Simulation summary

* tetragonal Cr-Mn-Fe-Al compound Cr₂MnFeAl₂(110) surface (space group No. 99): r2SCAN work function 4.6 eV
* hexagonal cobalt gallium germanide Co₃GaGe₂ (space group No. 191): r2SCAN mean energy of a set of vacancies 1.72 eV
* Ni5Ir4 (space group I4/mmm): r2SCAN shear modulus 131 GPa, Young's modulus 338 GPa
* cubic lithium palladium antimonide Li₂PdSb(110) surface (space group No. 225): r2SCAN+rVV10 work function 3.8 eV